According to r²SCAN, Ag9Au2Sn (space group P4/mmm) has a formation energy of 0.0 eV/atom.
At the r²SCAN level, Mo$_{4}$TlK$_{5}$O$_{16}$ (space group #10) shows a formation energy of -2.1 eV/atom.
According to r²SCAN, Co$_{3}$CaP$_{2}$ (space group #12) has a formation energy of -0.7 eV/atom.
According to r²SCAN, KNi2S2 (space group I4/mmm) has a formation energy of -0.7 eV/atom.
At the r2SCAN+rVV10 level, Bi$_{2}$Te$_{3}$ (space group #42) shows a formation energy of -0.3 eV/atom. In the lab, Bi2Te3 (R-3m) shows a formation enthalpy of -77.4 kJ/mol (298 K).
At the r²SCAN level, OsLa$_{2}$KO$_{6}$ (space group #14) shows a formation energy of -2.6 eV/atom.
At the r²SCAN level, IrMn$_{4}$Hf$_{5}$ (space group #123) shows a formation energy of -0.2 eV/atom.
According to r2SCAN+rVV10, K2YUS4 (space group P2/m) has a formation energy of -2.0 eV/atom.